compound	symmetry	functional	result
Ti₂AuIn	Pmmm	DFT (r2SCAN)	density of states at the Fermi energy including spin-orbit interaction 0.64 per eV per atom
HgZnF₅	C2/c	DFT (r2SCAN)	density of states at the Fermi energy including spin-orbit interaction 0.35 per eV per atom
ordered Hf₀.₅Zr₀.₅Cr₂	F222	DFT (r2SCAN)	density of states at the Fermi energy including spin-orbit interaction 0.51 per eV per atom; cohesive energy including spin-orbit coupling 4.16 eV per atom
Sr₂Pd₅Pt₅	Pmmm	DFT (r2SCAN)	density of states at the Fermi energy including spin-orbit interaction 0.65 per eV per atom
MnFeIrGe	Pmn2₁	DFT (r2SCAN)	density of states at the Fermi energy including spin-orbit interaction 0.51 per eV per atom
Tl5PaS6	C2/m	r²SCAN+rVV10	density of states at the Fermi energy including spin-orbit interaction 0.57 per eV per atom
Ca2Au3Ge2	C2/m	DFT (r2SCAN)	density of states at the Fermi energy including spin-orbit interaction 0.31 per eV per atom
La2Ni4RhSb3	P-4m2	DFT (r2SCAN)	density of states at the Fermi energy including spin-orbit interaction 0.94 per eV per atom
Sc₂Pd₃Pt₃	Pmmm	DFT (r2SCAN)	density of states at the Fermi energy including spin-orbit interaction 0.74 per eV per atom
Ir₂GaB₂	I4/mmm	DFT (r2SCAN)	density of states at the Fermi energy including spin-orbit interaction 0.34 per eV per atom
CaPtGe₂	Immm	DFT (r2SCAN)	density of states at the Fermi energy including spin-orbit interaction 0.30 per eV per atom
LaPt₂Al₃	C2/m	DFT (r2SCAN)	density of states at the Fermi energy including spin-orbit interaction 0.43 per eV per atom; cohesive energy including spin-orbit coupling 5.25 eV per atom
Ba2MgAu3Al4	P-4m2	DFT (r2SCAN)	density of states at the Fermi energy including spin-orbit interaction 0.57 per eV per atom
Ta₅Au	Cmmm	DFT (r2SCAN)	density of states at the Fermi energy including spin-orbit interaction 0.91 per eV per atom
Mg2RhHg2	I4/mmm	DFT (r2SCAN)	density of states at the Fermi energy including spin-orbit interaction 0.34 per eV per atom
Hf₃Al₅	Pmmm	DFT (r2SCAN)	density of states at the Fermi energy including spin-orbit interaction 0.43 per eV per atom; cohesive energy including spin-orbit coupling 4.94 eV per atom